Computed values

Compound	Symmetry	Case	Theory	Remark	Result
a-InGaZnO (In:Ga:Zn = 1:2:1)	-	O atom (bonded to 2 In and 2 Ga at 1.92 to 2.42 Å), quenched sample no. 4, free of defects	r2SCAN with semicore states	such values missed their lab check; a learned potential made the glass	quadrupole coupling C_Q of ¹⁷O -2.77 MHz
neutral He atom interacting with a neutral La atom in vacuum	-	different orbitals for different spins, lowest state found	scalar-relativistic MP2	unlike r2SCAN's	net number of unpaired spins (2.8 Å apart) 1; net number of unpaired spins (3 Å apart) 1; net number of unpaired spins (3.25 Å apart) 1
a-InGaZnO (In:Ga:Zn = 1:1:2)	-	O atom (bonded to 1 Ga and 2 Zn; to 1 In, 1 Ga and 2 Zn without the defect; 2.38 Å from the defect) at an O vacancy holding two H (charge +2; as one H on metal and a hydroxyl; the missing O was bonded to 1 In, 1 Ga and 2 Zn; nearest metals In at 2.0 Å, Zn at 2.2 Å, Zn at 2.4 Å, Ga at 2.6 Å and Zn at 3.5 Å)	HSE06 on r2SCAN geometries	such values missed their lab check; a learned potential made the glass; includes a lasting rearrangement of the glass	quadrupole coupling C_Q of ¹⁷O 5.37 MHz
Ru-Al compound RuAl	Pm-3m	free-standing 0.75 nm thick (100) film, 5 atomic layers, Al-terminated on both sides, ordered N adlayer of 5.6 atoms/nm² on the top surface, T = 300 K, transport along [011]	r2SCAN	not checked against measurements; the adsorbed layer is unstable against desorbing as molecules	ballistic conductance per width 6.96 G₀/nm; ballistic conductance per cross-sectional area 0.724 ×10¹⁵ S/m²; ratio to the bulk's ballistic conductance per area 0.532; ratio to the bulk's conductivity (at the same constant relaxation time) 0.539; ratio to the clean film's ballistic conductance (along the same crystal direction) 1.52
gas-phase ion-pair formation e⁻ + MgCl(OMe) → Mg(OMe)⁺ + Cl⁻ + e⁻	-	-	CCSD(T)//ωB97X-D3(BJ)	not checked against measurements	thermochemical threshold energy at 0 K 8.59 eV
self-trapped holes (a peroxide at charge +2) in amorphous In-Ga oxide (In:Ga = 1:5)	-	on atoms within a few Å of an O site at the top of the valence band, originally bonded to Ga at 1.84 Å, Ga at 1.89 Å, Ga at 1.95 Å, Fermi level at the conduction band minimum, against the perfect film	DD-PBE0	a learned potential made the glass; not checked against measurements, and a related check on crystals missed; one site in one model	formation energy (charge +2) 5.02 eV
Σ11 (110) twist grain boundary in fcc Cu	-	-	r2SCAN	-	radius of the largest interstitial hole, to the nearest nucleus 1.92 Å
AlClF2 on Al/Ir-terminated IrAl(110)	-	-	rev-vdW-DF2	-	shortest bond from adsorbate Al to surface Ir 2.46 Å; shortest bond from adsorbate Al to surface Al 2.85 Å; shortest bond from adsorbate F to surface Al 1.91 Å; Al-Cl bond length within the adsorbate 2.10 Å; Al-F bond length within the adsorbate 1.81 Å
V (single atom) / free-standing pristine 1L 1H-NbS2	-	at the saddle point for penetration through the sheet	rev-vdW-DF2	-	deformation energy of the sheet 4.74 eV
magnesium oxide (MgO)	-	hydrogen interstitial defect next to boron substituting for magnesium, charge +2, Cs symmetry, local vibrational mode: the 6th highest of 7	r2SCAN	-	share of the mode's kinetic energy (on the defect's B) 0.57; share of the mode's kinetic energy (on an O 1.40 Å from the defect's B, the highest in share of 3 such) 0.07; share of the mode's kinetic energy (on an O 1.40 Å from the defect's B, the 2nd highest in share of 3 such) 0.07; share of the mode's kinetic energy (on an O 1.40 Å from the defect's B, the 3rd highest in share of 3 such) 0.07; angle of the motion from a ⟨111⟩ direction (for the defect's B) 1 degrees
gas-phase dissociation AlMe2(CF3) → AlMe(CF3) + CH3	-	-	CCSD(T)//ωB97X-D3(BJ)	not checked against measurements	bond dissociation energy at 0 K 3.58 eV
a free-standing (011) film of 12 cation layers cut from monoclinic (P21/c) HfO2	-	bare	r2SCAN+rVV10	not checked against measurements	mean cation Bader charge in cation layer 1 (counted from the surface, mean of both faces) 2.58 e; mean cation Bader charge in cation layer 2 (counted from the surface, mean of both faces) 2.64 e; mean cation Bader charge in cation layer 3 (counted from the surface, mean of both faces) 2.65 e; mean cation Bader charge in cation layer 4 (counted from the surface, mean of both faces) 2.65 e; mean cation Bader charge in cation layer 5 (counted from the surface, mean of both faces) 2.65 e; mean cation Bader charge in cation layer 6 (counted from the surface, mean of both faces) 2.65 e